DFT results

Q: What does r²SCAN give for SbBO4 (I-4)?
A: The magnetic moment is 0.00 μB/atom.

Q: What does PBEsol give for NiSnTe (F-43m)?
A: The enthalpy of formation is -0.10 eV per atom.

Task: estimate the r²SCAN result for Ti2CuSb3 (P-4m2, #115) (remark: the magnetic order is undecided).
Answer: maximum local magnetic moment 0.18 μB, saturation magnetic polarisation Js 0.05 T and spin polarization ratio at the Fermi energy (absolute value) 14 %

Q: What does r²SCAN+rVV10 give for CsBr3Cl2 (P63/mmc)?
A: The magnetic moment is 0.00 μB/atom.

Task: estimate the r²SCAN+rVV10 result for Cs3SbSe4 (Cmc21).
Answer: mass per unit volume 4.34 g/cm³, E_hull (compound itself excluded from the hull) 30 meV per atom and energy of cohesion 3.05 eV per atom

Q: What does r²SCAN give for LaIrAs (I41md, #109)?
A: The cell volume per atom is 22.1 Å3/atom.

Q: What does r²SCAN give for Ba3Cu2Sc2O5S2 (I4/mmm, #139)?
A: The static dielectric constant ε0 is 22.1.

Task: estimate the r²SCAN result for Ce3MgAlS7 (P63, #173) (remark: the magnetic order is undecided).
Answer: magnetic moment 0.25 μB/atom

Q: What does linear response in PBEsol give for Zr6MoBi2 (P-62m, #189)?
A: The electron-phonon coupling constant is 0.52.

Task: estimate the r²SCAN, of the electrons alone, at long wavelengths result for lanthanum beryllate (La2Be2O5) (C2/c, #15).
Answer: refractive index 2.060 and birefringence 0.078

Task: estimate the PBEsol, fully quasi-harmonic result for Hf3BN (R-3m, #166).
Answer: PBEsol orientation-averaged coefficient of linear thermal expansion α at 300 K in the full quasiharmonic approximation 6.2 10⁻⁶/K

Q: What does r²SCAN give for LiBe2AlS4 (I-42m, #121)?
A: The static dielectric constant ε0 is 7.1.